Calculations on the recoil ejection of SiF from the surface of β-Si3N4(0001) with 6.0 NH2 and 6.0 NH per nm², then modified (NH2 replaced by F: 0.7 per nm²) (kick along the outward normal to the group SiF as a whole, which has 3 Si-N bonds to the surface and whose Si lies 2.32 Å below the highest atom, 1.50 nm² cell at 0 K, one trajectory after a recoil of 21.81 eV) with r2SCAN molecular dynamics yield a peak restoring force F_max on SiF of 9.47 eV/Å, a vertical displacement of SiF at maximum force of 1.02 Å, a polar emission angle of SiF on clearing the surface of 62 deg, a lateral center-of-mass kinetic energy of SiF upon detachment from the surface of 1.71 eV, an internal kinetic energy of SiF at the moment of escape of 0.65 eV and an Ek(slab) when the SiF gets clear of the surface of 2.61 eV.
With PBEsol ΔSCF on r2SCAN+rVV10 geometries, we obtain for an N atom (bonded to Ta of the surface) of adsorbed atomic N on distorted cubic TaN(100) without adsorbates (coverage = 0.65/nm2) (remark: not checked against measurements; the thin slab distorts; the surface is metastable, as it has a lower form; the slab is probably too thin, so it may be 0.4 eV off; a bond of the surface opens) a shift in N 1s core ionisation energy (binding energy plus adsorbate-free surface work function) relative to nitrogen attached to 3 H in NH3 gas of -7.01 eV.
Calculations on P_O point defect in suspended monolayer BiOCl with DFT-HSE06 (remark: one charge is never the lowest in HSE06 (negative U); such values missed their lab check) yield a (+1/0) thermodynamic transition level above the valence band edge of 3.31 eV, a (+1/0) thermodynamic transition level below the conduction band edge of 0.46 eV, an ε(+1/0) vs. vacuum of -4.87 eV, a (0/-1) thermodynamic transition level above the valence band edge of 1.55 eV, a (0/-1) thermodynamic transition level below the conduction band edge of 2.22 eV and an ε(0/-1) vs. vacuum of -6.63 eV.
With ωB97X-D3(BJ), we obtain for the bimolecular gas-phase exchange MoH3Cl2 + SiH4 → MoH4Cl + SiH3Cl an entropy change from separated reactants to the transition state on the doublet potential energy surface at 298 K and 1 bar of -141.3 J/(mol K) and a ZPE contribution to ΔH‡ relative to the separated reactants on the doublet surface of 7.8 kJ/mol.
With PBEsol ΔSCF on r2SCAN geometries, we obtain for a fluorine–germanium defect pair (F_C–Ge_Si) in 4H-carborundum (4H polytype, charge +3, on the C site with 4 Si at 1.88 to 1.90 Å and the Si site with 4 C at 1.89 to 1.90 Å, atom: C with 3 Si at 1.88 to 1.93 Å and 1 Ge at 1.89 Å, 1.9 Å from the defect) (remark: such values missed their lab check) a carbon 1s core-electron binding energy minus its value at the same site in the defect-free lattice of 1.48 eV and a C 1s core-level shift with respect to the site-averaged pristine bulk value of 1.51 eV.
Calculations on N_O + H near the interface of amorphous Al2O3 on amorphous InGaZn4O7 (in the amorphous Al2O3, 0.3 Å away from interface 1) with HISS (remark: one site in one model; a metastable level in HSE06; includes a wider rearrangement of the stack; the same calculation in HSE06 missed its lab check) yield a (+3/+2) charge transition level above the a-InGaZn4O7 VBM of 1.86 eV.
With DFT-r2SCAN, we obtain for Ge on Ga's site next to Mn on Ga's site in wurtzite GaN (space group P63mc) (net spin 3 μB at charge +2 and 4 μB at charge +1) (remark: the pair isn't bound at some charges; such barriers missed their lab check, and real ones can be far lower) an electron capture barrier from Marcus theory (initial charge state +2) of 0.82 eV, a classical hole trapping barrier from configuration-coordinate potential energy curves, defect charge +1 before capture of 0.02 eV and a Marcus barrier for hole capture in charge state +1 of 0.02 eV.
With DFT-r2SCAN, we obtain for a free-standing 1.28 nm diameter [100] nanowire of TiAl (space group P4/mmm) (indices of the four-atom cell, 32 atoms per repeat, as Al16Ti16, 300 K, current along the wire) (remark: not checked against measurements; magnetic here, unlike the bulk, perhaps spuriously) a ballistic quantum conductance at ΔEF = -0.2 eV of 4.39 G₀, a ballistic quantum conductance at ΔEF = -0.1 eV of 4.96 G₀, a ballistic quantum conductance at ΔEF = +0.1 eV of 3.19 G₀ and a ballistic quantum conductance at ΔEF = +0.2 eV of 3.89 G₀.
With LC-ωPBE-D3(BJ)/SMD//B3LYP-D4, we obtain for the aqueous cleavage of the Si-H bond of Si(GeH3)3-H (a cluster model of SiGe) by HF with H3O⁺ (3 further explicit waters, etchant at 1 mol/L, its parts already together, direct path with no adduct) (remark: this method missed its lab check) a free energy of the pre-reaction complex with respect to the isolated reactants at 25 °C of 28.1 kJ/mol, a transition-state Gibbs energy with respect to the separated reactants at 25 °C (Si-F bond forming, Si-H bond breaking, 3 hydrogen transfers) of 111.8 kJ/mol and a ΔG(separated reactants → product complex) at 25 °C of -26.5 kJ/mol.
Calculations on gaseous Mg(EtCp) (name: (ethylcyclopentadienyl)magnesium) with binary-encounter-Bethe (BEB) theory on G0W0 levels//ωB97X-D3(BJ) (remark: not checked against measurements) yield a total electron ionization cross section at 8 eV of 0.422 Å², a total electron ionization cross section at 10 eV of 1.71 Å², a total electron ionization cross section at 12 eV of 3.01 Å², a total electron ionization cross section at 15 eV of 5.59 Å², a total electron ionization cross section at 20 eV of 10.2 Å² and a total electron ionization cross section at 30 eV of 16.4 Å².
Calculations on an O atom (in ClMoO2; bonded to Mo; one of 2 alike) of reacted MoO2Cl2 (split into ClHMoO3 (with OH from the slab, with no bond to the surface) and Cl (on Zn)) on hydroxylated wurtzite ZnO(10-10), with 3.0 terminal OH, 3.0 bridging OH and 3.0 H2O per nm² (coverage 0.75 per nm²) with r2SCAN on r2SCAN+rVV10 geometries (remark: other products may be lower; less sure, as electrons probably drifted into a level that the hole pulls down) yield a Bader charge of O with the core hole (hole charge included) of -0.50 e and a gain in QTAIM electron population of the adsorbate due to the core hole (exaggerates the charge transfer) of 0.30.
With PBE0-D3(BJ)//ωB97X-D3(BJ), we obtain for the gas-phase insertion MoO2Cl2 + GeH2 → MoO2(GeH2Cl)Cl (remark: the same calculation in ωB97M-V missed its lab check on transition metals' reaction enthalpies) a ΔH_rxn at 298 K of -144.3 kJ/mol.
With RPBE//r2SCAN+rVV10, we obtain for the reaction O(surface) + F2(g) → 2 F(surface) + 1/2 O2(g) on initially clean m-ZrO2(001) after O → 2 F exchange at 0.9 O/nm² (rearranged structure) (in-plane supercell area: 1.07 nm2) (remark: not checked against measurements; a rebuilt layer, which a real surface needn't reach) an avg. reaction energy, zero to current coverage of -5.49 eV.
Calculations on the etch step (*Ge)(*GeH)2Ge• + CH2F2(g) → (*Ge)(*GeH)2GeF + CH2F(g) (the dangling bond taking F from CH2F2) on Ge(110), with one H on each top Ge atom (1.36 nm² cell) with transition-state theory on rev-vdW-DF2//r2SCAN+rVV10 (remark: r2SCAN+rVV10 missed its lab check on barriers; semilocal DFT tends to lower or remove radicals' barriers) yield a log₁₀[r(1 Torr, 25 °C)/s⁻¹] for reaction from the gas phase (r per free site) of -12.0, a log₁₀[r(1 Torr, 250 °C)/s⁻¹] for reaction from the gas phase (r per free site) of -5.5, a log₁₀[r(1 Torr, 600 °C)/s⁻¹] for reaction from the gas phase (r per free site) of -1.8, a log10(k/s⁻¹) for barrier crossing from the adsorbed state at 25 °C of -4.3 and a log10(k/s⁻¹) for barrier crossing from the adsorbed state at 250 °C of 3.0.
With RPBE//rev-vdW-DF2, we obtain for the reaction SiCl3I* → SiCl2I* + Cl* on Si/Ti-terminated C54-TiSi2(131) (axes a < b < c) (remark: an adsorbate has partly split; it probably has a faster way to split; further bonds break past the saddle) a barrier height from the adsorbed reactant to the transition state of 0.14 eV.
With DFT-r2SCAN, we obtain for titanium-site osmium in tetragonal strontium titanium trioxide (total magnetic moment 0 μB for q = +4 and 1 μB for q = +3) (remark: the carrier changes its orbital on the way; depends on the cell's size; may include a distortion of the host itself; such barriers missed their lab check, and real ones can be far lower) an electron capture barrier from Marcus theory (initial charge state +4) of 0.59 eV, a classical hole trapping barrier from configuration-coordinate potential energy curves, defect charge +3 before capture of 0.01 eV and a Marcus barrier for hole capture in charge state +3 of 0.02 eV.
With DFT-HSE06, we obtain for interstitial boron in ordered Ga0.75Al0.25P (space group #215) (ordered alloy) (remark: a lower state may be missing; this method missed its lab check) a (+1/-1) thermodynamic transition level above the valence band edge of 1.56 eV and a (+1/-1) thermodynamic transition level below the conduction band edge of 0.72 eV.
Calculations on interstitial iron in rhombohedral dibismuth tritelluride with r2SCAN+rVV10 with HSE06 band edges (remark: a lower state may be missing; this method missed its lab check on levels) yield a ZPL position for hole capture by a center of charge +1 of 0.56 eV, an E_rel (h⁺ capture at q = +1) of 0.09 eV and a free-to-bound emission linewidth at 300 K (hole capture in charge state +1) of 0.16 eV.
Calculations on an In atom (bonded to 5 O; 2.67 Å from the defect) at interstitial H (charge -1; as a hydroxyl; nearest metals Zn at 2.5 Å, Zn at 2.6 Å, Zn at 2.6 Å, In at 2.7 Å and In at 2.8 Å) in amorphous indium zinc oxide with an atomic In:Zn ratio of 2:1 with LAK on r2SCAN geometries (remark: such values missed their lab check, which had only other elements; a learned potential made the glass; it may ionize in a larger cell; metals trap two of the electrons, and in HSE06 such forms are almost never as stable as charge +1) yield a ¹¹⁵In quadrupole coupling C_Q (eQV_zz/h) of -123 MHz.
With HISS, we obtain for F on O's site next to interstitial H in HfZrO4 (space group Pc) (on the O site with 1 Hf + 2 Zr neighbours at a mean 2.11 Å, net spin 1 μB at charge -1 and 0 μB at charge -2) (remark: one charge is never the lowest (negative U); one vibration describes it poorly; from an extrapolated curve; such values missed their lab check) a Huang–Rhys factor in charge state -2, starting from the geometry of charge state -1 of 78.
With rev-vdW-DF2//r2SCAN+rVV10, we obtain for the removal of one surface atom as LaF3(g) on hexagonal La2O3(0001) dosed from the pristine state to 5.8 adsorbed HF per nm² (in-plane supercell area: 1.20 nm2) (remark: not checked against measurements; a rebuilt layer, which a real surface needn't reach; an upper bound) a removal energy of the most easily removed site found, with surface species providing any ligands of 7.51 eV.
With DFT-HSE06, we obtain for an O vacancy with extra H near the Ga-terminated GaAs(001)/Al2O3 interface (0.1 Å into the amorphous Al2O3 from interface 1, the upper cation-terminated (001) face of GaAs against Al2O3) (remark: one site in one model; this method missed its lab check) a one third of the trace of the 69Ga hyperfine tensor A, atom with the most spin, charge state 0 of 4582.6 MHz.
Calculations on titanium-site palladium in rutile titanium(IV) oxide (space group #136) (charge +1, spin 1/2, about C1 symmetry, nucleus: O with 1 Pd at 1.94 Å and 2 Ti at 2.16 to 2.19 Å, with the most spin) with r2SCAN on HSE06 geometries (remark: a lower, rearranged state exists; in a test radical the isotropic part was over 25% off the all-electron value) yield an a_iso(¹⁷O) of -75.4 MHz and a uniaxial hyperfine constant b of the oxygen-17 nucleus (A∥ = a + 2b) of -94.6 MHz.
Calculations on an aluminum–nitrogen defect pair (Al_Si–N_O) in disilicon dinitride oxide (space group #36) (charge 0, spin 1, about C1 symmetry, nucleus: N with 3 Si at 1.69 to 1.74 Å, 2.74 Å from the atom with the most spin) with r2SCAN on HSE06 geometries (remark: in a test radical the isotropic part was over 25% off the all-electron value) yield a ¹⁴N isotropic hyperfine coupling constant of 1.33 MHz and a ¹⁴N anisotropic hyperfine constant b (A∥ = a + 2b) of 1.72 MHz.